{"formula": "Na2Li2TiS2O2", "sg": "C2/m", "xc": "hybrid DFT (HSE06)", "theoretical smallest direct gap [eV]": 1.190, "median energy of the optical transitions [eV]": 5.923}
{"formula": "Bi2 Co1 Hf3 Zr3", "sg": "P-62m", "case": "+1% biaxial strain in (0001), no Poisson relaxation", "xc": "DFT (r2SCAN)", "theoretical band gap [eV]": 0.00}
{"formula": "WLi6", "sg": "Fm-3m", "xc": "DFT (r2SCAN)", "Poisson's ratio (Hill average)": 0.285, "longitudinal speed of sound in a polycrystal [km/s]": 3.642, "transverse speed of sound in a polycrystal [km/s]": 1.998, "elastic Debye temperature [K]": 247.6}
{"formula": "S2 Se1 Te1 Zn4", "sg": "P3m1", "xc": "Stillinger-Weber (force field)", "remark": "without LO-TO splitting", "highest zone-center phonon frequency [cm⁻¹]": 446}